{"formula": "CsCu₃TiSe₄", "sg": "P2₁/m, No. 11", "xc": "r2SCAN+rVV10", "elastic modulus c44 [GPa]": 2.6, "elastic modulus c55 [GPa]": 19.4, "elastic modulus c66 [GPa]": 20.0, "elastic modulus c15 [GPa]": -0.4, "elastic modulus c25 [GPa]": -0.5, "elastic modulus c35 [GPa]": -0.6}